Computed values

Within DFT-PBEsol, orthorhombic IrSi (+1.5% (001) biaxial strain, out-of-plane dimension fixed) is found to have a N(E) within ~0.2 eV of E_F of 0.463 states/eV per atom, a ΔE vs. the undeformed cell of 10.07 meV atom⁻¹ and a mean biaxial stress (tension positive) of 7.469 GPa. Within optB88-vdW, WAlO₄ in Cmmm (+1.5% equibiaxial strain in (001)) is found to have a N(E) within ~0.2 eV of E_F of 0.205 states/eV per atom. Co₃Ni in P6₃/mmc was studied in DFT-PBEsol, where its N(E) within ~0.2 eV of E_F equals 0.678 states/eV per atom, its near-E_F spin polarization equals -53.38 %, its largest local spin magnetic moment μ_spin equals 1.616 μB, its magnetocrystalline anisotropy energy E_MCA (positive favors an easy axis) equals 0.006 meV atom⁻¹, its magnetocrystalline anisotropy energy per unit volume (positive values favor an easy axis) equals 0.093 MJ/m³ and its atomic orbital magnetic moment (most magnetic element) equals 0.066 μB. ScGe2 in Cmcm (+2.25% shear strain between [100] and [001]) was studied in DFT-PBEsol, where its N(E) within ~0.2 eV of E_F equals 0.382 states/eV per atom, its ΔE vs. the undeformed cell equals 2.738 meV atom⁻¹ and its tangential stress equals 2.161 GPa. Within DFT-r2SCAN, Fe7InN2 in Fm-3m is found to have a N(E) within ~0.2 eV of E_F of 0.675 states/eV per atom, a near-E_F spin polarization of -75.14 % and a largest local spin magnetic moment μ_spin of 3.129 μB. Within TPSS, TaNbCN in R3̄m (+1.2% strain applied along the [0001] axis) is found to have a N(E) within ~0.2 eV of E_F of 0.278 states/eV per atom. LaPd₄Zn in Cmmm was studied in DFT-PBEsol, where its N(E) within ~0.2 eV of E_F equals 0.384 states/eV per atom. Within AM05, Ti₃Mo₂C₂N₃ in R3m (pressure: 4 GPa) is found to have a N(E) within ~0.2 eV of E_F of 0.435 states/eV per atom. ZrTiN₂ in C2/m (-1.5% strain applied along the [100] axis) was studied in DFT-PBEsol, where its N(E) within ~0.2 eV of E_F equals 0.389 states/eV per atom, its ΔE vs. the undeformed cell equals 2.748 meV atom⁻¹ and its axial stress under uniaxial loading (tensile positive) equals -5.486 GPa. NbAl2 in P6422 (on the lattice of WAl2) was studied in rev-vdW-DF2, where its N(E) within ~0.2 eV of E_F equals 0.798 states/eV per atom. Sc₂Pd₃Ag in P4mm (-2% equibiaxial strain in (001)) was studied in DFT-PBEsol, where its N(E) within ~0.2 eV of E_F equals 0.608 states/eV per atom, its ΔE vs. the undeformed cell equals 6.526 meV atom⁻¹ and its mean biaxial stress (tension positive) equals -3.029 GPa. Within DFT-r2SCAN, ZrGe2 in I4/mmm is found to have a N(E) within ~0.2 eV of E_F of 0.898 states/eV per atom, a mean Fermi speed of 4.345 10⁵ m/s and an E − E(P6222) of 205.0 meV atom⁻¹. LaPt in P6₃/mmc was studied in HISS, where its N(E) within ~0.2 eV of E_F equals 0.456 states/eV per atom, its mean Fermi speed equals 6.733 10⁵ m/s, its G_VRH equals 22.47 GPa, its Young's modulus E in the Hill approximation equals 62.11 GPa, its C11 equals 121.6 GPa and its C12 equals 87.51 GPa. Within TM, AlMo5 in Cmmm is found to have a N(E) within ~0.2 eV of E_F of 0.827 states/eV per atom. TiZnIn₂ in P4/mmm was studied in WC, where its N(E) within ~0.2 eV of E_F equals 0.336 states/eV per atom, its mean Fermi speed equals 5.825 10⁵ m/s, its G_VRH equals 59.00 GPa, its Young's modulus E in the Hill approximation equals 147.4 GPa, its C11 equals 173.6 GPa and its C12 equals 60.47 GPa. NbFe2 in Fd-3m was studied in MN15-L, where its N(E) within ~0.2 eV of E_F equals 0.880 states/eV per atom, its near-E_F spin polarization equals 15.99 % and its largest local spin magnetic moment μ_spin equals 2.835 μB. Mg₃RuPd₂Si₃ in P6̄2m was studied in TM, where its N(E) within ~0.2 eV of E_F equals 0.439 states/eV per atom. Within DFT-PBEsol, Pd7Sn3 in C2/m (+2% biaxial strain in the (001) plane) is found to have a N(E) within ~0.2 eV of E_F of 0.434 states/eV per atom, a ΔE vs. the undeformed cell of 8.928 meV atom⁻¹ and a mean biaxial stress (tension positive) of 3.790 GPa. Within optB86b-vdW, TiFeNi₂ in I4/mmm is found to have a N(E) within ~0.2 eV of E_F of 0.654 states/eV per atom, a mean Fermi speed of 3.302 10⁵ m/s, a near-E_F spin polarization of -49.06 % and a largest local spin magnetic moment μ_spin of 2.006 μB. Al₃CoNi in P3m1 (fixed Al₃NiPt cell) was studied in DFT-PBEsol, where its N(E) within ~0.2 eV of E_F equals 0.625 states/eV per atom, its G_VRH equals 69.72 GPa, its Young's modulus E in the Hill approximation equals 167.9 GPa, its C11 equals 183.6 GPa, its C12 equals 55.67 GPa and its C13 equals 41.85 GPa. Within OFR2, AgPtAu₆ in I4/mmm (+2.25% (110) biaxial strain, out-of-plane dimension fixed) (remark: doubtful) is found to have a N(E) within ~0.2 eV of E_F of 0.315 states/eV per atom. SrAuSi2 in Cmcm (on the lattice of SrPdSi2) was studied in DFT-PBEsol, where its N(E) within ~0.2 eV of E_F equals 0.352 states/eV per atom. Within rev-vdW-DF2, SnTaMoS₆ in P3m1 is found to have a N(E) within ~0.2 eV of E_F of 0.345 states/eV per atom. Fe₂Pt₃Ni₃ in Cm was studied in DFT-PBEsol, where its N(E) within ~0.2 eV of E_F equals 1.014 states/eV per atom, its near-E_F spin polarization equals -45.46 % and its largest local spin magnetic moment μ_spin equals 2.802 μB. Within WC, YScAu₂Si₂ in P3m1 (pressure: 8 GPa) is found to have a N(E) within ~0.2 eV of E_F of 0.395 states/eV per atom. Within DFT-PBEsol, MnRu5Ga4 in P4/mmm (on the lattice of MnCo5Ga4) is found to have a N(E) within ~0.2 eV of E_F of 0.647 states/eV per atom, a near-E_F spin polarization of 20.61 %, a G_VRH of 174.8 GPa, a Young's modulus E in the Hill approximation of 463.8 GPa, a C11 of 590.7 GPa and a C12 of 377.2 GPa. PbZnTe₂ in P3m1 (fixed HgZnTe₂ cell) was studied in DFT (LDA), where its N(E) within ~0.2 eV of E_F equals 0.116 states/eV per atom. Within DFT-r2SCAN, TiMnPtIn in F4̄3m (remark: doubtful) is found to have a N(E) within ~0.2 eV of E_F of 1.168 states/eV per atom, a mean Fermi speed of 2.641 10⁵ m/s, a near-E_F spin polarization of -58.30 % and a largest local spin magnetic moment μ_spin of 3.636 μB. BaSn in Cmcm was studied in DFT (LDA) (remark: doubtful), where its N(E) within ~0.2 eV of E_F equals 0.459 states/eV per atom. Within DFT-r2SCAN, La₆Al₂NO in Fm3̄m (-2% equibiaxial strain in (110)) (remark: doubtful) is found to have a N(E) within ~0.2 eV of E_F of 0.400 states/eV per atom. Within DFT-PBEsol, LaPt₂Sn₂ in P4/nmm is found to have a N(E) within ~0.2 eV of E_F of 0.557 states/eV per atom. Within r2SCAN+D4, AgAl₂S₄ in P4̄2m is found to have a N(E) within ~0.2 eV of E_F of 0.593 states/eV per atom.